Cu2IrGa (space group P4/mmm) by MS-B86bl => volume 13 Å³ per atom
CdZn2SeTe2 (space group P2), +1.2% uniaxial strain along [010] by LDA (remark: without LO-TO splitting) => highest zone-center phonon 208 cm⁻¹
CuPO4 (space group I-4) by r²SCAN (remark: without LO-TO splitting) => highest zone-center phonon 983 cm⁻¹
Sc2ZrZnN (space group P4/mmm) by LDA => theoretical band gap 0.0 eV